regular O atom (as a self-trapping site) near the interface of amorphous HfO2 on amorphous SiO2, 0.3 Å into the amorphous HfO2 from interface 1, at a site bonded to 1 Hf + 1 Si by HSE (remark: one site in one model) -> net magnetic moment (spin only) in charge state 0 0.00 Bohr magnetons
the reaction (Cp)* → CHCHCHCHCH* on Si-terminated MnP-type RhSi(011) (axes b < a < c) by optB88-vdW//rev-vdW-DF2 (remark: the same calculation in rev-vdW-DF2 missed its lab check) -> transition-state energy relative to the adsorbed reactant 1.81 eV
the reaction Ru(CH2CHCH2)(cod)* → Ru(CH2CHCH2)* + cod* on Ru(0001), cod: 1,5-cyclooctadiene by r2SCAN+rVV10//rev-vdW-DF2 (remark: this method puts whole depositions too far uphill) -> ΔE of reaction with adsorbates at infinite separation -0.37 eV
one Li atom on free-standing monolayer 1H-WSe2 with O in place of one Se of the upper face, where it lands from above, in a periodic sheet of 81 atoms by r2SCAN+rVV10 (remark: the spin state depends on the k-mesh) -> HOMO energy referenced to vacuum at the atom-bearing face -3.50 eV, E_LUMO vs. vacuum level on the side with the atom -3.41 eV